First-principles data

Calculations on Ga<sub>3</sub>AlTeS<sub>2</sub>Se (space group Cm, #8) with rev-vdW-DF2 yield an excess enthalpy over a mechanical mixture of P3m1 AlGa<sub>3</sub>Te<sub>3</sub>Se and P3m1 AlGa<sub>3</sub>S<sub>3</sub>Se of 15.73 meV atom⁻¹.